Calculated properties

Task: estimate the r2SCAN-D4//ωB97X-D3(BJ) result for the product complex of the gas-phase protolysis MoH2(EtCp)2 + N2H4 → MoH2(NH2NH)(EtCp) + EtCpH (singlet; EtCpH: 1-ethylcyclopentadiene) (remark: not checked against measurements).
Answer: enthalpy minus the summed enthalpies of the isolated reactants, all at 298 K 62.6 kJ mol⁻¹

Task: estimate the r2SCAN-D4//ωB97X-D3(BJ) result for the reactant complex of the gas-phase ligand exchange VCl4 + SiH3N(CH3)2 → V(N(CH3)2)Cl3 + SiH3Cl (doublet) (remark: not checked against measurements).
Answer: enthalpy minus the summed enthalpies of the isolated reactants, all at 298 K -40.1 kJ mol⁻¹

Task: estimate the PW6B95-D3(BJ)//ωB97X-D3(BJ) result for an intermediate in the gas-phase ligand-exchange reaction MoH(O)$_{2}$Br + BH$_{3}$ → MoH$_{2}$(O)$_{2}$ + BH$_{2}$Br (singlet spin state, old bonds retained alongside the new) (remark: not checked against measurements).
Answer: enthalpy minus the summed enthalpies of the isolated reactants, all at 298 K -87.6 kJ mol⁻¹

Task: estimate the PBE0-D3(BJ)//ωB97X-D3(BJ) result for the reactant complex of the gas-phase ligand exchange Mo((CH3)3CN)2(N(CH3)2)2 + SiH2Cl2 → MoH((CH3)3CN)2(N(CH3)2) + SiHCl2N(CH3)2 (singlet) (remark: not checked against measurements).
Answer: enthalpy minus the summed enthalpies of the isolated reactants, all at 298 K -34.4 kJ mol⁻¹

Task: estimate the ωB97M-V//ωB97X-D3(BJ) result for the reactant complex of the gas-phase protolysis Ta(CH3)3Cl2 + CH3OH → Ta(CH3O)(CH3)3Cl + HCl (singlet) (remark: not checked against measurements).
Answer: enthalpy minus the summed enthalpies of the isolated reactants, all at 298 K -36.0 kJ mol⁻¹

Q: What does r2SCAN-D4//ωB97X-D3(BJ) give for the reactant complex of the gas-phase abstraction Al(CH3CH(CH3)O)(CH3)2 + H → Al(CH3CH(CH3)O)(CH2)(CH3) + H2 (doublet state) (remark: not checked against measurements)?
A: The enthalpy minus the summed enthalpies of the isolated reactants, all at 298 K is -50.0 kJ mol⁻¹.

Task: estimate the r2SCAN-D4//ωB97X-D3(BJ) result for the reactant complex of the gas-phase protolysis Ti(CH3)Cl3 + (CH3)3CNH2 → Ti((CH3)3CNH)(CH3)Cl2 + HCl (singlet) (remark: not checked against measurements).
Answer: enthalpy minus the summed enthalpies of the isolated reactants, all at 298 K -62.7 kJ mol⁻¹

Task: estimate the r2SCAN-D4//ωB97X-D3(BJ) result for the post-reaction complex of the ligand exchange WOF$_{4}$ + Al(C$_{2}$H$_{5}$)$_{3}$ → WO(C$_{2}$H$_{5}$)F$_{3}$ + Al(C$_{2}$H$_{5}$)$_{2}$F in the gas phase (spin multiplicity 1) (remark: not checked against measurements).
Answer: enthalpy minus the summed enthalpies of the isolated reactants, all at 298 K -175.4 kJ mol⁻¹

Task: estimate the PBE0-D3(BJ)//ωB97X-D3(BJ) result for the pre-reactive complex for the protonolysis reaction HfF$_{4}$ + PH$_{3}$ → Hf(PH$_{2}$)F$_{3}$ + HF in the gas phase (spin multiplicity 1) (remark: not checked against measurements).
Answer: enthalpy minus the summed enthalpies of the isolated reactants, all at 298 K -41.4 kJ mol⁻¹

Task: estimate the PW6B95-D3(BJ)//ωB97X-D3(BJ) result for the product complex of the gas-phase ligand exchange Rh(hfac)(CO)2 + Zn(C2H5)2 → Rh(C2H5)(CO)2 + Zn(C2H5)(hfac) (singlet; hfac: hexafluoroacetylacetonate) (remark: not checked against measurements).
Answer: enthalpy minus the summed enthalpies of the isolated reactants, all at 298 K -77.5 kJ mol⁻¹

Task: estimate the r2SCAN-D4//ωB97X-D3(BJ) result for the post-reaction complex of the ligand exchange TaHF$_{4}$ + SiH$_{4}$ → TaH$_{2}$F$_{3}$ + SiH$_{3}$F in the gas phase (spin multiplicity 1) (remark: not checked against measurements).
Answer: enthalpy minus the summed enthalpies of the isolated reactants, all at 298 K 39.7 kJ mol⁻¹

Task: estimate the PW6B95-D3(BJ)//ωB97X-D3(BJ) result for the reactant complex of the gas-phase protolysis Ti(OH)2Cl2 + H2O → Ti(OH)3Cl + HCl (singlet) (remark: not checked against measurements).
Answer: enthalpy minus the summed enthalpies of the isolated reactants, all at 298 K -37.0 kJ mol⁻¹